DFT results

The (001) surface of Ba2Cu(OH)6 (barium hexahydroxocuprate(II)) in #14 (top layer O, then 2 H, Cu, half a layer of H and O, from the bulk band edges) was studied in r²SCAN, where its IP equals 5.0 eV.
A carbon substitutional on oxygen (C_O) in Ag2Ti4O9 in #12 (4i, frac. coords. 0.48 0 0.14, atomic μ fixed by the host's decomposition phases) was studied in r2SCAN with HSE06 band edges, where its formation energy (charge +4, Fermi level at VBM) equals 4.39 eV, its formation energy (charge +3, Fermi level at VBM) equals 5.87 eV, its formation energy (charge +2, Fermi level at VBM) equals 7.10 eV, its formation energy (charge +1, Fermi level at VBM) equals 9.27 eV, its formation energy (charge -1, Fermi level at VBM) equals 12.01 eV and its formation energy (charge -2, Fermi level at VBM) equals 14.05 eV.
The (01-12) surface of BaNi2(PO4)2 in R-3 (ending in O over Ni) was studied in r2SCAN+U, where its displacement of surface oxygen atoms away from the middle of the slab equals 0.00 Å.
The (001) surface of Y4Ag3Au in P4/mmm (ending in Ag over Y, Ag, Y and Au and, on the other side, ending in Y over Ag, Y and Au) was studied in r²SCAN, where its average surface energy equals 1.27 J m-2 and its mean tensile surface stress τ (in-plane average) equals 0.7 N/m.